{"compound": "clean Cu(111) surface after uptake of 6.1 S atoms/nm²", "system": "0.66 nm² cell", "method": "r2SCAN+rVV10", "mean Bader charge on adsorbed S coordinated to 3 Cu at the fcc site [e]": -0.57, "mean sulfur–copper bond length for added sulfur bound to 3 copper atoms in a face-centered cubic hollow site [Å]": 2.195}
{"compound": "reactant complex of the gas-phase abstraction Ru(C2H5)Cp(CO)2 + Cl → Ru(C2H4)Cp(CO)2 + HCl", "system": "doublet", "method": "PW6B95-D3(BJ)//ωB97X-D3(BJ)", "remark": "not checked against measurements", "relative enthalpy at 298 K (vs. separated reactants) [kJ mol⁻¹]": -92.8}